Computed values

Within r2SCAN meta-GGA, Zr₄MnFeZn₂ [#51] (2 + 2 superlattice) is found to have an average nearest-neighbor distance around Mn (CN = 8) of 2.755 Å.
Within DFT (PBEsol), Mn₃Fe₃Ge₂ [#47] (1 + 1 superlattice) (remark: doubtful) is found to have an average nearest-neighbor distance around Mn (CN = 8) of 2.440 Å.